Calculated properties

DFT (LDA) gives hexagonal WSeTe [P6₃mc, no. 186] (under biaxial strain of -2.25% in the (0001) plane) a mean atomic volume of 21 Å^3/atom.